First-principles data

* Ga<sub>4</sub>Se<sub>3</sub>S (space group P-6m2, no. 187), V<sub>Se</sub><sup>0</sup> (site 3 of 3), calculated in a cell of 48 atoms: GW (G0W0 from r2SCAN) theoretical largest gap near E<sub>F</sub> 1.329 eV, theoretical energy of the lowest unoccupied state relative to the highest occupied state 1.329 eV
* V<sub>2</sub>BaP<sub>4</sub>O<sub>14</sub> (space group P-1, no. 2), Cl<sub>O</sub> (site 5 of 7), substitution level 1/28: DFT (LDA) net spin magnetic moment per cell 9 μ_B, largest single-site spin moment (m<sub>max</sub>) 2.055 μ_B
* TiNb3C2As2 (space group P3m1): DFT-PBEsol DOS within ~0.4 eV of E<sub>F</sub> 0.311 states/eV per atom
* SnGe4C (space group I-4m2): DFT-HSE06 DOS within ~0.4 eV of E<sub>F</sub> 0.113 states/eV per atom
* Al<sub>2</sub>GaIn<sub>2</sub>As<sub>5</sub> (space group Imm2, no. 44): PET-OMAD-S (machine-learned potential) volume per atom 24.9 Å^3/atom
* ZnPt<sub>2</sub>Sc (space group P6<sub>3</sub>/mmc, no. 194): DFT-HSE06 DOS within ~0.2 eV of E<sub>F</sub> 0.338 states/eV per atom
* Ti7MoC4 (space group R3m), neutral Ti interstitial, 24-atom cell, from the pure elements: DFT-HSE06 (remark: doubtful: it includes the strain energy of another functional's geometry) formation energy 4.79 eV
* Y<sub>8</sub>Sb<sub>3</sub>Te<sub>4</sub>S (space group R-3m, no. 166): r2SCAN+rVV10 DOS within ~0.4 eV of E<sub>F</sub> 0.405 states/eV per atom
* HgFr<sub>2</sub>F<sub>6</sub> (space group Fm-3m, no. 225), Hg<sub>i</sub><sup>0</sup>, pure-element reservoirs, 36-atom supercell: MS-PBEl (remark: doubtful: it includes the strain energy of another functional's geometry) formation energy -4.76 eV
* Sc<sub>2</sub>AsPO<sub>6</sub> (space group R3m, no. 160): SOGGA11 B<sub>0</sub> 69 GPa
* MoBiF6 (space group R-3): DFT-r2SCAN theoretical band gap E<sub>g</sub> 2.27 eV
* Fe<sub>2</sub>BaSe<sub>4</sub> (space group I4/m, no. 87), (100) facet, slab thickness = 11.5 Å: PBEsol+DMFT largest persistent d-electron local moment in the paramagnet 2.651 μ_B, instantaneous d-shell moment (maximum over sites) 2.877 μ_B
* CsHSe (space group P-1, no. 2), H<sub>i</sub><sup>0</sup>, pure-element reservoirs, 36-atom supercell: DFT-r2SCAN formation energy 1.32 eV
* NiPt<sub>2</sub>Fe (space group I-4m2, no. 119), (100) facet, slab thickness = 5.6 Å: DFT-r2SCAN average nearest-neighbor distance 2.558 Å, z<sub>max</sub> − z<sub>min</sub> of the slab's atomic positions 3.734 Å, smallest interatomic separation 2.509 Å
* Au<sub>2</sub>Co<sub>2</sub>Ti<sub>3</sub>Hf (space group Cm, no. 8): DFT-r2SCAN volumetric mass density 10.94 g/cc, average nearest-neighbor distance 2.486 Å, length of lattice vector a 10.82 Å, b-axis length 8.465 Å, lattice parameter c 6.213 Å, conventional unit-cell parameter β 117.2 deg
* Cr<sub>6</sub>ZrGe<sub>6</sub> (space group P6/mmm, no. 191), (10-11) facet, slab thickness = 3.8 Å: DFT-r2SCAN average nearest-neighbor distance 2.331 Å, z<sub>max</sub> − z<sub>min</sub> of the slab's atomic positions 4.692 Å, smallest interatomic separation 2.126 Å
* Li4TaNbV2S8 (space group Imm2): MACE-MPA-0 (machine-learned potential) isotropic shear modulus μ (Hill approximation) 41.86 GPa, polycrystalline Young's modulus (Hill) 103.0 GPa, max. Γ phonon freq. (computed cell) 361.8 cm⁻¹, enthalpy of mixing ΔH<sub>mix</sub> from the P-6m2 end members Li<sub>2</sub>NbVS<sub>4</sub> and Li<sub>2</sub>TaVS<sub>4</sub> 0.090 meV/atom, ν<sub>VRH</sub> 0.231, aggregate compressional wave velocity V<sub>P</sub> 5.228 km s⁻¹
* Y<sub>2</sub>CaSe<sub>4</sub> (space group P2/m, no. 10), I<sub>Se</sub> (5-fold site), substitution level 1/16: DFT (LDA) (remark: doubtful: it includes the strain energy of another functional's geometry) substitution energy 0.66 eV
* InPdRhY (space group F-43m, no. 216), (110) facet, slab thickness = 9.4 Å: DFT-HSE06 work function φ 3.60 eV
* CaAlSi (space group I41md): DFT-HSE06 DOS within ~0.2 eV of E<sub>F</sub> 0.282 states/eV per atom
* Fe3Pt2, (001) film, about 9 Å thick ({100} on the underlying cubic axes), with Ru for the outermost Fe: MVS DOS within ~0.2 eV of E<sub>F</sub> 0.734 states/eV per atom, degree of spin polarisation around E<sub>F</sub> -18.70 %, largest single-site spin moment (m<sub>max</sub>) 3.229 μ_B
* Au<sub>2</sub>Nb (space group P6/mmm, no. 191), In<sub>Au</sub>, substitution level 1/18: optB88-vdW DOS within ~0.4 eV of E<sub>F</sub> 0.586 states/eV per atom
* InPS<sub>2</sub>Se<sub>2</sub> (space group P1, no. 1), Si<sub>In</sub>, substitution level 1/6: DFT-r2SCAN substitution energy 1.82 eV
* chalcopyrite GaAgSe<sub>2</sub> (space group I-42d, no. 122), Na<sub>Ga</sub>, substitution level 1/10: DFT-r2SCAN length of lattice vector a 5.981 Å, lattice parameter c 11.27 Å, average nearest-neighbor distance at the 4-coordinate dopant site 2.724 Å, ΔV/V (per-atom volumes) 1.277 %
* AlNi<sub>4</sub> (space group C2/m, no. 12): DFT-HSE06 DOS within ~0.4 eV of E<sub>F</sub> 0.688 states/eV per atom
* rhombohedral KNbO3 (space group R3m), Ga substituting for Nb, 1 in 9: B3PW91 (remark: doubtful: the moment doesn't fit the electron count, so bands are partly filled on this k-mesh) theoretical largest gap near E<sub>F</sub> 3.181 eV, theoretical energy of the lowest unoccupied state relative to the highest occupied state 0.000 eV, net spin magnetic moment per cell 1 μ_B, largest single-site spin moment (m<sub>max</sub>) 0.081 μ_B
* Mo<sub>3</sub>W<sub>3</sub>TaN<sub>7</sub> (space group Cm, no. 8), Nb<sub>Mo</sub> (site 1 of 3), substitution level 1/9: optPBE-vdW (remark: doubtful: it includes the strain energy of another functional's geometry) substitution energy -1.84 eV
* BaIr2PdGa4 (space group R-3m), (11-20) surface, 10.6 Å film: BEEF-vdW (remark: doubtful: it includes the strain energy of another functional's geometry) E<sub>surf</sub> 0.96 J m⁻²
* GaZn<sub>2</sub>Ir<sub>2</sub> (space group P4/mbm, no. 127), Sn<sub>Zn</sub>, substitution level 1/12: optPBE-vdW DOS within ~0.4 eV of E<sub>F</sub> 0.323 states/eV per atom
* PtCaGe (space group Imm2, no. 44), Zn<sub>Pt</sub>, substitution level 1/8: DFT-PBEsol DOS within ~0.4 eV of E<sub>F</sub> 0.318 states/eV per atom
* BaO<sub>6</sub>Cl<sub>2</sub> (space group Fdd2, no. 43), (010) facet, slab thickness = 13.3 Å: SCAN+rVV10 theoretical E<sub>g</sub>^dir 5.969 eV
* Zn<sub>3</sub>Cd<sub>4</sub>SeS<sub>6</sub> (space group C2, no. 5), intermediate pair: Stillinger-Weber (force field) E<sub>int</sub> of the pair (< 0 for attraction) -0.004 eV